Computed values

At the r2SCAN+rVV10 level, the reaction B(C2H5)3(g) → B(C2H5)2* + C2H5* (dissociative adsorption; B(C2H5)2 goes to the N atom and C2H5 to the In atom) at two bonded surface atoms (bare In and bare N) on clean (10-10) face of InN (1.61 nm² supercell) shows a d(B–N) at the TS (bond formed) of 1.61 Å, a d(C–In) at the TS (bond formed) of 2.40 Å, a R(B-C) in the transition-state geometry, bond broken of 1.92 Å and a lower bound on ν‡ (imaginary mode, absolute value) of 185 cm-1.